H2(H3C)Si-OCH3 (g) / CCSD(T) at the basis limit / reaction energy ΔE with a single F atom: -1.727 eV
H2(H3C)Si-OSiH3 (g) / ωB97M-V (PySCF) / reaction energy ΔE with a single F atom: -0.960 eV
H2FSi-OSiH3 (g) / ωB97M-V (PySCF, basis: jul-cc-pV(5+d)Z) / reaction energy ΔE with a single F atom: -0.928 eV
H2(H3C)Si-OH (g) / r2SCAN-D4 (Psi4) / reaction energy ΔE with a single F atom: -1.264 eV